First-principles data

SevenNet-l3i5 (machine-learned potential) gives TiTe3Se (Ama2) a shear modulus (Hill average) of 9.61 GPa, a Young's modulus (Hill average) of 24.41 GPa, a Poisson's ratio (Hill average) of 0.270, a longitudinal speed of sound in a polycrystal of 2.301 km/s, a transverse speed of sound in a polycrystal of 1.292 km/s and an elastic Debye temperature of 138.7 K.

PET-OMAD-S (machine-learned potential) gives Cs6RbKCu4P4 (Cm) a shear modulus (Hill average) of 6.99 GPa, a Young's modulus (Hill average) of 18.79 GPa, a Poisson's ratio (Hill average) of 0.343, a longitudinal speed of sound in a polycrystal of 2.561 km/s, a transverse speed of sound in a polycrystal of 1.252 km/s and an elastic Debye temperature of 134.4 K.

SevenNet-0+D3(BJ) (machine-learned potential) gives Mg2Sb2O7 (#2) (remark: doubtful) a shear modulus (Hill average) of 49.76 GPa, a Young's modulus (Hill average) of 128.5 GPa, a highest zone-centre vibration of the computed cell of 823.1 cm⁻¹, a Poisson's ratio (Hill average) of 0.291, a longitudinal speed of sound in a polycrystal of 5.869 km/s and a transverse speed of sound in a polycrystal of 3.184 km/s.

PET-OMat-S (machine-learned potential) gives Ba5Hg (#12) a shear modulus (Hill average) of 5.76 GPa, a Young's modulus (Hill average) of 14.50 GPa, a Poisson's ratio (Hill average) of 0.258, a longitudinal speed of sound in a polycrystal of 1.987 km/s, a transverse speed of sound in a polycrystal of 1.134 km/s and an elastic Debye temperature of 98.79 K.

PBEsol gives InAl5PSb5 (#156) (in the unit cell of InGa5PSb5) a shear modulus (Hill average) of 27.52 GPa, a Young's modulus (Hill average) of 71.39 GPa, an elastic constant C11 of 98.44 GPa, an elastic constant C12 of 41.10 GPa, an elastic constant C13 of 34.24 GPa and an elastic constant C33 of 111.9 GPa.

PET-OMAD-S (machine-learned potential) predicts that La2RhPt3Ge4 (#115) has a shear modulus (Hill average) of 33.93 GPa, a Young's modulus (Hill average) of 93.85 GPa, an elastic constant C11 of 170.3 GPa, an elastic constant C12 of 100.7 GPa, an elastic constant C13 of 121.3 GPa and an elastic constant C33 of 183.0 GPa.

PET-OMat-S (machine-learned potential) gives TaMnAl2 (P4/mmm) a shear modulus (Hill average) of 80.99 GPa, a Young's modulus (Hill average) of 202.4 GPa, an elastic constant C11 of 302.9 GPa, an elastic constant C12 of 48.88 GPa, an elastic constant C13 of 93.46 GPa and an elastic constant C33 of 163.6 GPa.

GFN1-xTB (tight binding) predicts that SnPb2Si13 (#111) has a shear modulus (Hill average) of 30.24 GPa, a Young's modulus (Hill average) of 79.64 GPa, an elastic constant C11 of 102.0 GPa, an elastic constant C12 of 56.55 GPa, an elastic constant C13 of 57.36 GPa and an elastic constant C33 of 105.3 GPa.

PET-OMAD-S (machine-learned potential) predicts that La3Hg2Sn4 (#12) has a shear modulus (Hill average) of 24.21 GPa, a Young's modulus (Hill average) of 63.19 GPa, a Poisson's ratio (Hill average) of 0.305, a longitudinal speed of sound in a polycrystal of 3.211 km/s, a transverse speed of sound in a polycrystal of 1.701 km/s and an elastic Debye temperature of 185.3 K.

r2SCAN+D3(BJ) gives C6N4 (#215) a shear modulus (Hill average) of 358.3 GPa, a Young's modulus (Hill average) of 794.9 GPa, an energy relative to the P21/c structure of -275.0 meV/atom, a Poisson's ratio (Hill average) of 0.109 and a longitudinal speed of sound in a polycrystal of 15.71 km/s.

SevenNet-l3i5 (machine-learned potential) gives Rb2K2CdBi2 (#166) a shear modulus (Hill average) of 3.79 GPa, a Young's modulus (Hill average) of 9.98 GPa, an elastic constant C11 of 16.32 GPa, an elastic constant C12 of 5.80 GPa, an elastic constant C13 of 5.61 GPa and an elastic constant C33 of 15.00 GPa.

PET-OMAD-S (machine-learned potential) predicts that B4AlP3As2 (#44) has a shear modulus (Hill average) of 87.48 GPa, a Young's modulus (Hill average) of 213.8 GPa, a Poisson's ratio (Hill average) of 0.222, a Vickers hardness (empirical estimate) of 13.21 GPa, a longitudinal speed of sound in a polycrystal of 8.110 km/s and a transverse speed of sound in a polycrystal of 4.846 km/s.

PBEsol predicts that CaRu4Sb12 (Im-3) has a shear modulus (Hill average) of 41.42 GPa, a Young's modulus (Hill average) of 108.6 GPa, an elastic constant C11 of 179.6 GPa, an elastic constant C12 of 53.73 GPa, an elastic constant C44 of 31.11 GPa and a Poisson's ratio (Hill average) of 0.311.

SevenNet-0 (machine-learned potential) predicts that Li3CoC4 (Immm) has a shear modulus (Hill average) of 31.52 GPa, a Young's modulus (Hill average) of 80.56 GPa, a Poisson's ratio (Hill average) of 0.278, a longitudinal speed of sound in a polycrystal of 6.216 km/s, a transverse speed of sound in a polycrystal of 3.448 km/s and an elastic Debye temperature of 530.6 K.

MACE-MPA-0 (machine-learned potential) gives Mg2GeS4 (#164) a shear modulus (Hill average) of 24.15 GPa, a Young's modulus (Hill average) of 63.06 GPa, an elastic constant C11 of 78.95 GPa, an elastic constant C12 of 40.95 GPa, an elastic constant C13 of 31.04 GPa and an elastic constant C33 of 129.7 GPa.

PET-OMAD-S (machine-learned potential) predicts that MgZn2Bi2 (P-3m1) has a shear modulus (Hill average) of 7.90 GPa, a Young's modulus (Hill average) of 22.36 GPa, an elastic constant C11 of 60.23 GPa, an elastic constant C12 of 39.92 GPa, an elastic constant C13 of 31.66 GPa and an elastic constant C33 of 67.22 GPa.

PET-OMat-S+D3(BJ) (machine-learned potential) gives HgZn6S7 (R3m) a shear modulus (Hill average) of 30.10 GPa, a Young's modulus (Hill average) of 79.27 GPa, an elastic constant C11 of 117.7 GPa, an elastic constant C12 of 49.31 GPa, an elastic constant C13 of 44.83 GPa and an elastic constant C33 of 136.0 GPa.

PET-OMAD-S (machine-learned potential) predicts that LaY3Si4 (Cm) (Cm order with 44% unlike pairs) has a shear modulus (Hill average) of 52.28 GPa, a Young's modulus (Hill average) of 128.6 GPa, a highest zone-centre vibration of the computed cell of 370.9 cm⁻¹, an energy relative to the Amm2 order with 39% unlike pairs of -9.051 meV/atom, a Poisson's ratio (Hill average) of 0.230 and a longitudinal speed of sound in a polycrystal of 5.525 km/s.

r2SCAN predicts that TiRh3B (#221) has a shear modulus (Hill average) of 104.2 GPa, a Young's modulus (Hill average) of 272.7 GPa, an elastic constant C11 of 441.4 GPa, an elastic constant C12 of 134.9 GPa, an elastic constant C44 of 80.13 GPa and a Poisson's ratio (Hill average) of 0.308.

PET-OMat-S (machine-learned potential) predicts that Hf2FeAl (#123) has a shear modulus (Hill average) of 38.80 GPa, a Young's modulus (Hill average) of 105.7 GPa, an elastic constant C11 of 172.7 GPa, an elastic constant C12 of 112.6 GPa, an elastic constant C13 of 113.6 GPa and an elastic constant C33 of 139.8 GPa.

PET-OMat-S (machine-learned potential) gives ZrTi3Co2Pb2 (#6) a shear modulus (Hill average) of 42.30 GPa, a Young's modulus (Hill average) of 111.0 GPa, a Poisson's ratio (Hill average) of 0.312, a longitudinal speed of sound in a polycrystal of 4.261 km/s, a transverse speed of sound in a polycrystal of 2.228 km/s and an elastic Debye temperature of 279.6 K.

PET-OMat-S (machine-learned potential) gives BaAg2 (#191) a shear modulus (Hill average) of 13.77 GPa, a Young's modulus (Hill average) of 35.98 GPa, an elastic constant C11 of 57.07 GPa, an elastic constant C12 of 32.31 GPa, an elastic constant C13 of 20.71 GPa and an elastic constant C33 of 33.69 GPa.

PET-OMat-S+D3(BJ) (machine-learned potential) predicts that Hf2SnS2Se4 (#156) has a shear modulus (Hill average) of 25.40 GPa, a Young's modulus (Hill average) of 62.94 GPa, an elastic constant C11 of 126.6 GPa, an elastic constant C12 of 33.95 GPa, an elastic constant C13 of 13.58 GPa and an elastic constant C33 of 42.93 GPa.

PBEsol gives Sc3Ga2N5 (#119) (in the unit cell of In3Ga2N5) a shear modulus (Hill average) of 57.51 GPa, a Young's modulus (Hill average) of 150.1 GPa, an elastic constant C11 of 237.9 GPa, an elastic constant C12 of 44.17 GPa and an elastic constant C13 of 100.7 GPa.

r2SCAN gives Mg3ZnO4 (Cmmm) (on the lattice of Mg3MnO4) a shear modulus (Hill average) of 101.6 GPa, a Young's modulus (Hill average) of 248.8 GPa, a Poisson's ratio (Hill average) of 0.225, a longitudinal speed of sound in a polycrystal of 8.134 km/s, a transverse speed of sound in a polycrystal of 4.847 km/s and an elastic Debye temperature of 748.7 K.

PET-OMAD-S (machine-learned potential) predicts that Sc6AlGaN8 (C2) has a shear modulus (Hill average) of 141.1 GPa, a Young's modulus (Hill average) of 345.2 GPa, a Poisson's ratio (Hill average) of 0.224, a longitudinal speed of sound in a polycrystal of 9.199 km/s, a transverse speed of sound in a polycrystal of 5.489 km/s and an elastic Debye temperature of 823.2 K.

MACE-MPA-0 (machine-learned potential) gives TiGeO4 (I-4) a shear modulus (Hill average) of 11.29 GPa, a Young's modulus (Hill average) of 27.78 GPa, an elastic constant C11 of 40.11 GPa, an elastic constant C12 of -9.08 GPa, an elastic constant C13 of 14.29 GPa and an elastic constant C33 of 50.34 GPa.

PET-OMat-S (machine-learned potential) predicts that NbFe2Ni5 (#139) has a shear modulus (Hill average) of 75.56 GPa, a Young's modulus (Hill average) of 198.0 GPa, an elastic constant C11 of 285.4 GPa, an elastic constant C12 of 84.22 GPa, an elastic constant C13 of 142.6 GPa and an elastic constant C33 of 256.9 GPa.

PET-OMat-S (machine-learned potential) predicts that NiNa2CuO4 (#10) has a shear modulus (Hill average) of 48.23 GPa, a Young's modulus (Hill average) of 125.4 GPa, a Poisson's ratio (Hill average) of 0.300, a longitudinal speed of sound in a polycrystal of 6.093 km/s, a transverse speed of sound in a polycrystal of 3.256 km/s and an elastic Debye temperature of 493.0 K.

PBEsol predicts that InGa5P3As3 (Pmm2) has a shear modulus (Hill average) of 43.95 GPa, a Young's modulus (Hill average) of 109.8 GPa, a Poisson's ratio (Hill average) of 0.249, a Vickers hardness (empirical estimate) of 6.636 GPa and a longitudinal speed of sound in a polycrystal of 5.201 km/s.

PET-OMat-S (machine-learned potential) gives YNi3Si2 (#191) a shear modulus (Hill average) of 74.98 GPa, a Young's modulus (Hill average) of 192.9 GPa, an elastic constant C11 of 228.9 GPa, an elastic constant C12 of 96.40 GPa, an elastic constant C13 of 105.2 GPa and an elastic constant C33 of 296.4 GPa.

SevenNet-l3i5 (machine-learned potential) gives Mg6SiGe3 (#8) a shear modulus (Hill average) of 13.00 GPa, a Young's modulus (Hill average) of 36.05 GPa, a highest zone-centre vibration of the computed cell of 261.8 cm⁻¹, an energy relative to the Amm2 order of 0.399 meV/atom, a Poisson's ratio (Hill average) of 0.386 and a longitudinal speed of sound in a polycrystal of 4.634 km/s.